- indium gallium oxide (amorphous, 3 In per 1 Ga), In atom (bonded to 6 O; 3.60 Å from the defect) at an O vacancy with one H 2.3 Å away (charge -1; as H on metal; the missing O was bonded to 4 In; the metals nearest to the vacant site are Ga at 1.6 Å, In at 2.2 Å, In at 2.3 Å, In at 2.6 Å and In at 3.7 Å): r2SCAN meta-GGA (remark: such values missed their lab check, which had only other elements; a learned potential made the glass; it may ionize in a larger cell; metals trap two of the electrons, and in HSE06 such forms are almost never as stable as charge +1) nuclear quadrupole interaction constant C_Q(¹¹⁵In) 206 MHz, quadrupole asymmetry parameter η 0.47
- indium zinc oxide (amorphous, 2 In per 1 Zn), In atom (bonded to 6 O; 3.07 Å from the defect) at interstitial H (charge -1; as H on metal; nearest metals In at 1.9 Å, In at 2.0 Å, Zn at 2.9 Å, In at 3.1 Å and In at 3.1 Å): LAK on r²SCAN geometries (remark: such values missed their lab check, which had only other elements; a learned potential made the glass; usually not the lowest form at this charge) nuclear quadrupole interaction constant C_Q(¹¹⁵In) -190 MHz
- am-In₂O₃, In atom (bonded to 6 O; 3.41 Å from the defect) at interstitial H (charge -1; as H on metal; nearest metals In at 1.9 Å, In at 2.0 Å, In at 2.9 Å, In at 3.3 Å and In at 3.4 Å): r2SCAN meta-GGA (remark: such values missed their lab check, which had only other elements; a learned potential made the glass; the structure isn't a minimum in HSE06; usually not the lowest form at this charge) nuclear quadrupole interaction constant C_Q(¹¹⁵In) 106 MHz, quadrupole asymmetry parameter η 0.67
- indium gallium oxide (amorphous, 1 In per 1 Ga), In atom (bonded to 5 O at 2.06 to 2.19 Å), no defects, quench #5: r2SCAN meta-GGA (remark: such values missed their lab check, which had only other elements; a learned potential made the glass; the sign means little, as η is near 1) nuclear quadrupole interaction constant C_Q(¹¹⁵In) -92 MHz, quadrupole asymmetry parameter η 0.99